Simulation summary

* MoTeSe (P-6m2), start: r²SCAN: GW (G0W0@r²SCAN) theoretical Eg 0.73 eV
* CrSeS (Imma): r²SCAN theoretical Eg 0.00 eV
* Cs2HfW2TeO12 (C2/m): HSE magnetic moment per atom 0.00 μB/atom
* Si3Te2O12 (R-3), (0001) facet: r²SCAN E_surf 1.17 J/m2
* Bi2Sn2O7 (Cc), (101) facet: r²SCAN (remark: may be polar) E_surf 1.16 J/m2
* AgWO3 (Pm-3m): r²SCANh magnetic moment per atom 0.05 μB/atom
* Rb2PaTaO6 (Imma): derived from HSE06, and from the study of self-trapping (r²SCAN, with the carrier's self-interaction removed), with any spin-orbit correction theoretical Eg (incl. any SOC shift) − small electron polaron level depth 2.57 eV
* InSbS4 (P2/m), (101) facet: r²SCAN+rVV10 (remark: may be polar) E_surf 0.40 J/m2
* BaOs4Al4 (P4/nmm): r²SCAN mean atomic volume 17.4 Å^3/atom
* LaP5 (P21/m): r²SCAN ρ_calc 3.71 g/cm^3, energy above the lowest-energy combination of other phases -14 meV per atom, cohesive energy Ec 4.17 eV per atom
* CuPF6 (R-3): r²SCAN ρ_calc 3.71 g/cm^3, cohesive energy Ec 3.93 eV per atom
* LuRuAl (Cmcm), (110) surface: RPBE non-dissociative N2 adsorption energy with the RPBE functional -0.23 eV